Q: What does DFT-PBEsol give for monoclinic NbLa2LiO6 in P21/c, #14?
A: The volume per atom is 13 Å³/atom.

Task: estimate the DFT-PBEsol result for V6CuTeSe in P-6.
Answer: volume per atom 14 Å³/atom

Q: What does DFT-HSE06 give for trigonal Ti3Si5C8 in P3m1, #156 (-2% biaxial strain in the (11-20) plane)?
A: The volume per atom is 11 Å³/atom.

Q: What does rSCAN give for hexagonal NiCo3 in P-6m2, #187 (-0.5% biaxial strain in the (0001) plane)?
A: The volume per atom is 10 Å³/atom.

Task: estimate the DFT-r2SCAN result for Sc4RhAu2Ga in R-3m.
Answer: volume per atom 19 Å³/atom

Q: What does SOGGA give for Sn3SeTe2 in C2/c?
A: The volume per atom is 29 Å³/atom.

Q: What does DFT-r2SCAN give for orthorhombic Ge3SeTe2 in Immm, #71?
A: The volume per atom is 25 Å³/atom.

Q: What does DFT-r2SCAN give for Ni7Ag in Fm-3m?
A: The volume per atom is 11 Å³/atom.

Q: What does DFT-HSE06 give for monoclinic ordered Al0.75Ga0.25O in C2, #5 (+2% biaxial strain in the (001) plane)?
A: The volume per atom is 13 Å³/atom.

Task: estimate the DFT-PBEsol result for triclinic Sn2AgScSe4 in P1, #1.
Answer: volume per atom 24 Å³/atom

Q: What does DFT-r2SCAN give for Na2LiSbSe4 in I-4 (remark: doubtful: it relaxed to a cell whose proportions differ from the given one's by over 8%)?
A: The volume per atom is 28 Å³/atom.

Task: estimate the DFT-PBEsol result for tetragonal RuGe2 in P4/mmm, #123.
Answer: volume per atom 16 Å³/atom

Task: estimate the PET-OMat-S+D3(BJ) (machine-learned potential) result for tetragonal In2Zn5S8 in I-4m2, #119.
Answer: volume per atom 21 Å³/atom

Task: estimate the DFT (LDA) result for orthorhombic Fe3Cr5 in Cmmm, #65 (remark: doubtful).
Answer: volume per atom 10 Å³/atom

Task: estimate the PET-OMat-S (machine-learned potential) result for tetragonal CoFe3Gd4Si4 in I-42m, #121.
Answer: volume per atom 18 Å³/atom

Task: estimate the DFT-PBEsol result for hexagonal Fe2CuAuO4 in P-6m2, #187 (remark: doubtful: it relaxed to a cell whose proportions differ from the given one's by over 8%).
Answer: volume per atom 10 Å³/atom